Computed values

* ZnMg4SSe4 (space group P1, triclinic), -2% [001] uniaxial strain: BLYP hole mass (harmonic mean over directions) 0.554 m_e
* Mo2ZrS8 (space group P-3m1, trigonal): GLLB-SC hole mass (harmonic mean over directions) 0.756 m_e
* Cd2GeSiN4 (space group I-42m, tetragonal), -1.5% biaxial strain parallel to (001): mBJ hole mass (harmonic mean over directions) 1.601 m_e
* KHCl2 (space group P21/m, monoclinic): r2SCAN+rVV10 hole mass (harmonic mean over directions) 2.145 m_e, shear modulus (Hill average) 5.34 GPa, Young's modulus (Hill average) 13.52 GPa, Poisson's ratio (Hill average) 0.267
* Be4CsAs3 (space group P4/mmm, tetragonal), +3% [001] uniaxial strain, lateral dimensions fixed: r2SCAN hole mass (harmonic mean over directions) 0.287 m_e, energy relative to the unstrained cell 3.898 meV/atom, uniaxial stress, positive in tension 2.205 GPa
* Zn5BeSe2Te4 (space group P3m1, trigonal): r2SCAN hole mass (harmonic mean over directions) 0.319 m_e
* YNaRbCsCl6 (space group F-43m, cubic): LDA (remark: doubtful) hole mass (harmonic mean over directions) 1.679 m_e
* Zn5MgSiO8 (space group Immm, orthorhombic): r2SCAN hole mass (harmonic mean over directions) 0.880 m_e, median energy of the optical transitions 10.45 eV